First-principles data

Calculations on the (110) surface of MgSnBi2 in I-42d (11.9 Å film) with HSE06 hybrid DFT yield a calculated VBM–CBM gap of 0.56 eV. Calculations on monoclinic Au4Sn2Bi3 in C2/m with r²SCAN+D3(BJ) (remark: doubtful: it includes the strain energy of another functional's geometry) yield an enthalpy of formation of -0.01 eV/atom. Calculations on the (110) surface of Ti3Ni5 in P4/mmm (4.3 Å film) with WC yield a work function Φ of 3.77 eV. With r2SCAN meta-GGA, we obtain for Sb(Nb) in cubic Rb2NbCl6 in Fm-3m (1-in-4 replacement) (remark: doubtful: the average over energy may be far from the value at the Fermi level itself, and can even change the other way) a N(E) within ~0.4 eV of E_F of 0.626 states/eV per atom. Calculations on metacinnabar (mercury sulfide) with rSCAN yield a calculated energy gap between occupied and unoccupied states of 0.000 eV. With DFT (PBEsol), we obtain for Ti(Al)× (site 1 of 3) in monoclinic Ti4TaAl5 in P2/m (pure-element reservoirs, 30-atom supercell) an E_form of 0.82 eV. With HSE06 hybrid DFT, we obtain for the (110) B2 GdAl surface in Pm-3m (film thickness 7.6 Å) a work function Φ of 3.55 eV. Calculations on a nanosheet of hexagonal ordered In0.5Ga0.5Se0.5Te0.5 in P63mc (3L) with r²SCAN+rVV10 yield a calculated VBM–CBM gap of 0.97 eV. With rVV10, we obtain for the (101) tetragonal ThFe2Ge2 surface in I4/mmm (film thickness 11.3 Å) (remark: doubtful) a work function Φ of 4.77 eV. Calculations on the (110) tetragonal MgWRh2 surface in P4/mmm (film thickness 8.1 Å) with HISS (remark: doubtful: it includes the strain energy of another functional's geometry) yield a specific surface energy of 2.12 J/m^2. With r2SCAN meta-GGA, we obtain for cubic FeIrMnGa in F-43m an average volume per atom of 13.5 Å3/atom. With rev-vdW-DF2, we obtain for Mg substituting for Sc (3-fold site) in Sc3P in Pnma (1 in 24) a N(E) within ~0.4 eV of E_F of 1.073 states/eV per atom. Calculations on the (001) tetragonal IrRh8 surface in I4/mmm (film thickness 3.8 Å) with DFT (PBEsol) yield a work function Φ of 5.38 eV. Calculations on the (100) tetragonal Ag4Al5 surface in I4/mmm (film thickness 4.3 Å) with DFT-LDA yield a calculated VBM–CBM gap of 0.00 eV. Calculations on Ge(Si)× (site 6 of 8) in triclinic ordered Sn0.1Ge0.1Si0.8 in P1 (pure-element reservoirs, 30-atom supercell) with DFT (PBEsol) yield an E_form of 0.03 eV. With r2SCAN meta-GGA, we obtain for tetragonal La2Rh4AgSb3 in P-4m2 a unit-cell parameter a of 4.398 angstrom and a c of 11.00 angstrom. Calculations on orthorhombic Nb2TiVO8 in Cmmm with optB86b-vdW+U yield a N(E) within ~0.4 eV of E_F of 0.292 states/eV per atom, a spin polarization P close to the Fermi level of 67.13 % and a maximum local spin moment of 2.285 μB. Calculations on B(Si) (site 2 of 5) in triclinic CaSi2O5 (1-in-8 replacement) with TASK yield a cell spin magnetic moment of 1 μB and a maximum local spin moment of 0.677 μB. With DFT-LDA, we obtain for the (10-10) trigonal Sc3Pt2 surface in P-3m1 (film thickness 3.9 Å) a work function Φ of 3.71 eV. Calculations on the (010) monoclinic VMo4 surface in C2/m (film thickness 4.4 Å) with r2SCAN meta-GGA yield a nearest-neighbor distance averaged over all atoms of 2.494 angstrom, a vertical distance between the film's topmost and bottommost nuclei of 2.080 angstrom and a shortest interatomic contact of 2.461 angstrom. Calculations on rhombohedral Zr3N2 in R-3c with DFT (PBEsol) yield an enthalpy of formation of -1.62 eV/atom. With HSE06 hybrid DFT, we obtain for Zn substituting for Ni in Mg2Ni3As in R-3m (1 in 12) a N(E) within ~0.4 eV of E_F of 0.366 states/eV per atom. Calculations on Nb11W in Immm with DFT (PBEsol) (remark: without LO-TO splitting) yield a highest phonon wavenumber at q = 0 (without LO–TO splitting) of 216 cm^-1. Calculations on Tl(Cd) (site 2 of 4) in monoclinic ordered CdS0.75Te0.25 in Pm (1-in-16 replacement) with r²SCAN+D4 yield an energy of substitution of 1.44 eV. Calculations on Ru(Ti) in cubic titanium trifluoride (1-in-8 replacement) with r2SCAN meta-GGA yield an energy of substitution of 6.57 eV. Calculations on the (110) tetragonal TiMo8 surface in I4/mmm (film thickness 13.3 Å) with HISS yield a work function Φ of 4.68 eV. Calculations on orthorhombic Nb2Pd2Pt in Cmcm with DFT (PBEsol) yield an enthalpy of formation of -0.43 eV/atom. When C (diamond, Fd-3m) is measured, the hole mass is 1.1 m_e (single crystal, 1e+16 carriers per cm³, 300 K, type IIb, p-type, optical). Calculations on lonsdaleite (C) in P63/mmc with TPSS yield a direction-averaged hole mass m_h (harmonic mean) of 0.454 m_e. Calculations on the (110) tetragonal Mn3Fe3Ni4 surface in P4/mmm (film thickness 6.9 Å) with HSE06 hybrid DFT yield a N(E) within ~0.2 eV of E_F of 0.286 states/eV per atom, a spin polarization P close to the Fermi level of -17.26 % and a maximum local spin moment of 4.277 μB. With optB88-vdW, we obtain for Li(i)× in triclinic ordered GeS0.125Se0.75Te0.125 in P1 (pure-element reservoirs, 32-atom supercell) (remark: doubtful: it includes the strain energy of another functional's geometry) an E_form of 0.47 eV. Calculations on monoclinic NaLa2TlTe4 in P2/m with vdW-DF-cx yield a calculated max. energy gap near E_F of 1.097 eV and a calculated energy gap between occupied and unoccupied states of 1.097 eV. Calculations on the (010) monoclinic CaNi2In2 surface in C2/m (film thickness 9.9 Å) with HSE12s (remark: doubtful: it includes the strain energy of another functional's geometry) yield a specific surface energy of 0.99 J/m^2.